MgZrN2 in Pnma, (001) surface, 11.1 Å film / TM / calculated band gap 1.56 eV